Simulation summary

According to SCAN, Ru6 Ta5 Ti1 in P2/m has a density of states within about 0.4 eV of the Fermi level of 0.551 states/eV per atom. According to PBE, TaNb2P3 in Cm (Cm order with 42% unlike pairs) has a density of states within about 0.4 eV of the Fermi level of 0.233 states/eV per atom. At the PBEsol level, O6 Re1 W1 in P4/mmm (initial structure: P4/mmm) shows a density of states within about 0.4 eV of the Fermi level of 0.166 states/eV per atom. At the TPSS level, Al6 Co2 Ni1 Ru3 in Cmmm (in the Ru₃NiPt₂Al₆ lattice) shows a density of states within about 0.4 eV of the Fermi level of 0.617 states/eV per atom. According to r2SCAN, Hf1 N6 Nb5 in P6̄m2 has a density of states within about 0.4 eV of the Fermi level of 0.228 states/eV per atom. According to PBE, Ba2 Fe1 Nb1 O6 in Amm2 (spin-polarized, FM) has a density of states within about 0.4 eV of the Fermi level of 0.195 states/eV per atom, a spin polarisation near the Fermi level of -44.28 % and a largest spin moment on one atom of 3.369 μB. At the PBE level, Ba1 Co2 Zn8 Zr1 in P6̄m2 (spin-polarized, FM) shows a density of states within about 0.4 eV of the Fermi level of 0.746 states/eV per atom, a spin polarisation near the Fermi level of -22.63 % and a largest spin moment on one atom of 0.925 μB. At the optB88-vdW level, Ni3B in Pnma (at 12 GPa) shows a density of states within about 0.4 eV of the Fermi level of 0.857 states/eV per atom. According to r2SCAN, C2 N2 Nb3 Zr1 in P3̄m1 (ordering with P3̄m1 symmetry, 25% of pairs unlike) has a density of states within about 0.4 eV of the Fermi level of 0.341 states/eV per atom and an energy relative to the P3m1 order of -0.627 meV/atom. At the revTPSS level, C6 Mo1 Nb1 Ru4 in P6̄m2 (under uniaxial strain of +4.5% in the [0001] direction, other dimensions fixed) shows a density of states within about 0.4 eV of the Fermi level of 0.560 states/eV per atom. According to LDA, Bi1 Ga3 Ge1 Te7 in P3m1 (remark: doubtful: the average over energy may be far from the value at the Fermi level itself, and can even change the other way) has a density of states within about 0.4 eV of the Fermi level of 0.367 states/eV per atom. According to optB88-vdW, Mo1 Re2 Te8 W1 in Pm has a density of states within about 0.4 eV of the Fermi level of 0.405 states/eV per atom. According to PBE+D3, As1 B4 In2 N5 in P3m1 (remark: doubtful: the k-mesh, or the interpolation on it, may be too coarse) has a density of states within about 0.4 eV of the Fermi level of 0.198 states/eV per atom. At the r2SCAN level, Ni3 Ru1 Si8 in Cmmm shows a density of states within about 0.4 eV of the Fermi level of 0.223 states/eV per atom. At the vdW-DF level, Ag6 As1 O8 P1 in P23 shows a density of states within about 0.4 eV of the Fermi level of 0.058 states/eV per atom. According to PBEsol, LiFeAs in P4/nmm has a density of states within about 0.4 eV of the Fermi level of 0.595 states/eV per atom and a largest spin moment on one atom of 0.404 μB. At the PW91 level, Hf3 N6 Ta2 Zr1 in C2 (+2.4% strain applied along the [001] axis) shows a density of states within about 0.4 eV of the Fermi level of 0.348 states/eV per atom. According to PW91, Hf2WTiO8 in Pm (-2.4% biaxial strain in the (001) plane, other dimensions held) has a density of states within about 0.4 eV of the Fermi level of 0.345 states/eV per atom and a largest spin moment on one atom of 0.001 μB. At the PBEsol level, Cr3 O8 Sn1 in C2/m (P = 9 GPa) shows a density of states within about 0.4 eV of the Fermi level of 0.299 states/eV per atom, a spin polarisation near the Fermi level of 97.73 % and a largest spin moment on one atom of 2.018 μB. According to PBEsol, Al1 C3 Mo4 in P6₃/mmc (+3% strain applied along the [112̄0] axis) has a density of states within about 0.4 eV of the Fermi level of 0.629 states/eV per atom, an energy relative to the unstrained cell of 7.546 meV/atom and a uniaxial stress, positive in tension of 6.707 GPa. At the r2SCAN level, Li7 Sn2 in Cmmm shows a density of states within about 0.4 eV of the Fermi level of 0.145 states/eV per atom. At the PBEsol level, ordered Ta₀.₂₅Nb₀.₇₅S₂ in Cmmm shows a density of states within about 0.4 eV of the Fermi level of 0.525 states/eV per atom. At the LDA level, Ir3 Ru4 in P3m1 (+0.75% strain applied along the [112̄0] axis) shows a density of states within about 0.4 eV of the Fermi level of 0.880 states/eV per atom. According to LAK, Fe3 Ni1 Si8 in Pmmm has a density of states within about 0.4 eV of the Fermi level of 0.561 states/eV per atom.